Simulation summary

Calculations on P4Te3 [R-3m] with PBE+D3(BJ) yield a DOS within ~0.4 eV of EF of 0.277 states/eV per atom. Calculations on Sr2HfRuO6 [I4/m] with DFT (LDA) yield a DOS within ~0.4 eV of EF of 0.342 states/eV per atom, a spin polarisation near the Fermi level of -44.97 % and a highest spin magnetic moment among all atomic sites of 1.032 μ_B. With DFT (PBE), we obtain for a Si-for-Al substitution (site 2 of 2) in D022 vanadium trialuminide (1/27 substitution) a DOS within ~0.4 eV of EF of 0.307 states/eV per atom. With DFT (r2SCAN), we obtain for an O-for-F substitution in Cu2NF [P-4m2] (25% O-doped) a DOS within ~0.4 eV of EF of 0.351 states/eV per atom. Calculations on an In-for-Ge substitution in WGeSi [I4mm] (1/9 substitution) with DFT (PBE) yield a DOS within ~0.4 eV of EF of 0.215 states/eV per atom. With DFT (PBE), we obtain for a neutral S-on-Se antisite (site 1 of 2) in Pt3Se4S2 [R3] (supercell size: 36 atoms) a DOS within ~0.4 eV of EF of 0.202 states/eV per atom. With DFT (LDA), we obtain for Hf8Zr4AlGa3 [Fmm2] a DOS within ~0.4 eV of EF of 0.907 states/eV per atom. Calculations on bismuth arsenide (BiAs) [C2/m] with DFT (PBE) yield a DOS within ~0.4 eV of EF of 0.229 states/eV per atom. With DFT (LDA), we obtain for SnSi3 [Pmma] a DOS within ~0.4 eV of EF of 0.132 states/eV per atom. Calculations on VRuO4 [P2_1/c] with DFT (LDA) yield a DOS within ~0.4 eV of EF of 0.839 states/eV per atom. Calculations on ordered Sr0.5Ca0.5Pb3 [P4/mmm] with DFT (PBEsol) (remark: doubtful) yield a DOS within ~0.4 eV of EF of 0.459 states/eV per atom. Calculations on a neutral vacancy on the Te sublattice (site 1 of 4) in Td-tungsten telluride (supercell size: 24 atoms) with rev-vdW-DF2 yield a DOS within ~0.4 eV of EF of 0.329 states/eV per atom. Calculations on ZrGeSi [F222] with DFT (PBEsol) yield a DOS within ~0.4 eV of EF of 0.339 states/eV per atom. Calculations on a substitutional La atom in bcc metallic lithium (1/54 substitution) with DFT (PBE) yield a DOS within ~0.4 eV of EF of 0.532 states/eV per atom. Calculations on Ni2Au2In3Sn3 [P3m1] with DFT (PBEsol) yield a DOS within ~0.4 eV of EF of 0.345 states/eV per atom. With AM05, we obtain for a Mo-for-Ta substitution (site 2 of 2) in Ta3WN4 [P-6m2] (1/12 substitution) a DOS within ~0.4 eV of EF of 0.314 states/eV per atom.